First-principles data

SCAN+rVV10 predicts that Mg4ZnO5 (space group I4/mmm) (-1.2% biaxial strain in the (001) plane) has a calculated lowest direct band-gap energy E_dir of 4.494 eV.